With r²SCAN, we obtain for a neutral native Bi interstitial (Bi_i) in Y4Sb3Bi [Pm-3m, No. 221] (32-atom cell, chemical potentials of the pure elements) a defect formation energy of 4.58 eV. With vdW-DF3-opt2, we obtain for a substitutional In impurity at the Zn site (InZn) (site 2 of 3) in Zn3Cd3Se2Te4 [P3m1, No. 156] (1/9 substitution) (remark: doubtful: it includes the strain energy of another functional's geometry) a substitution energy of 0.84 eV. With r²SCAN+SOC, we obtain for the (100) facet of AlIn2N2As [Imm2, No. 44] (7.3 Å thick film) an ionization energy of 5.42 eV. With GGA-PBEsol, we obtain for a (001)-cut slab of Rh2B (~8 Å thick) a work function of 5.16 eV.